According to r²SCAN, Ga2SiO5 (P-1) has a first-step mass uptake from ice of 7.3 %.